DFT results

Within HSE06 ΔSCF on r2SCAN geometries, the point defect P<sub>i</sub> in indium phosphide (charge +1, atom: P with 2 P at 2.22 Å and 1 In at 2.46 Å, part of the defect) (remark: such values missed their lab check, which had only other elements; one k-point can split like atoms by about 0.3 eV) is found to have a core-level P 2p binding-energy shift (relative to the perfect crystal) of 0.90 eV.